When PbCu₂O₄H₂ [Cc, monoclinic] is calculated with DFT (r2SCAN), the formation energy from the elements is -0.86 eV per atom.

When TlCu₂La₂ [Cmmm, orthorhombic] is calculated with DFT-PBE, the crystallographic density Dx is 8.07 g/cm3, the cohesive energy (E_coh) is 3.80 eV per atom and the density of states at the Fermi level is 0.95 per eV per atom.

When Ti₂Lu₂Ba₄O₁₁ [Fmm2, orthorhombic] is calculated with hybrid DFT (HSE06), the average volume per atom is 15.6 Å^3/atom.

When InLuO₃ [R3c, rhombohedral] is calculated with hybrid DFT (HSE06), the theoretical minimum direct energy gap is 4.09 eV, the crystallographic density Dx is 8.48 g/cm3 and the decomposition energy (negative if stable) is 39 meV per atom. As measured, InLuO3 (P63cm) has a density of 8.3 g/cm³.

When TaO₂Cl (tantalum dioxychloride) [Cmcm, orthorhombic] is calculated with r2SCAN+rVV10, the modulus of rigidity (G) is 43 GPa and the modulus of elasticity in tension is 106 GPa.

We ran r2SCAN+D3 on PSF₃ (thiophosphoryl fluoride) [P2₁/c, monoclinic] and found that its magnetic moment per atom is 0.00 μB/atom.

We ran r2SCAN+U on CoInF6 [P-1] and found that its formation energy from the elements is -2.47 eV per atom.

When TaAu₂CsS₄ [P2, monoclinic] is calculated with DFT (r2SCAN), the formation energy from the elements is -0.82 eV per atom.

When CdCaSi [Pnma, orthorhombic] is calculated with r2SCAN+rVV10, the formation energy from the elements is -0.44 eV per atom.

We ran vdW-DF-cx on ScBi₂S₄Br [C2/m, monoclinic] and found that its magnetic moment per atom is 0.00 μB/atom.

We ran r2SCAN+rVV10 on ThI₂Br₂ [I4₁md, tetragonal] and found that its formation energy from the elements is -1.64 eV per atom.

When RuFe₃Li₂O₈ [P6₃mc, hexagonal] is calculated with r2SCAN+U, the largest site-resolved magnetic moment is 3.90 μB, the μ_0M_s is 0.98 T and the lowest energy among non-FM spin configurations, referenced to FM is -154 meV per magnetic atom.

When Ru₂Rb₃F₉ [R3m, rhombohedral] is calculated with r2SCAN+rVV10, the formation energy from the elements is -2.46 eV per atom.

We ran DFT (r2SCAN) on Al₃CuCo₂ [P3̄m1, trigonal] and found that its formation energy from the elements is -0.41 eV per atom.

We ran DFT (r2SCAN) on ThMnSiC [P4/nmm] and found that its formation energy from the elements is -0.53 eV per atom.

When Mn₅BaO₆ [P31m, trigonal] is calculated with r2SCAN+U, the average volume per atom is 14.7 Å^3/atom.